Computed values

| crystal | system | method | remark | per-cell infrared absorption intensity for light polarized normal to the surface [km/mol] |
|---|---|---|---|---|
| α-cristobalite SiO2(101) with 4.9 single silanols per nm² | band of the rock of CH3 bonded to Si (the highest in wavenumber of 3 such; 3 modes per cell) at the reacting site before the step O-SiMe3* + BCl3 → O-BCl2* + SiMe3Cl (earlier: SiMe3(NMe2) binds at O-H and loses NMe2 as HNMe2), 1.6 nm² cell | r²SCAN+rVV10 | not checked against measurements | 17 |